Crystal; Symmetry; System; Functional; Result
IrPd7; Fm-3m; neutral Ir vacancy, 32-atom cell, Ir-rich; MACE-MPA-0 (machine-learned potential); formation energy 0.77 eV
Fe2Pd3Au; P4/mmm; -; r²SCAN; "DOS within ~0.2 eV of EF 0.676 states/eV per atom; degree of spin polarisation around EF -63.25 %; highest spin magnetic moment among all atomic sites 3.334 Bohr magnetons"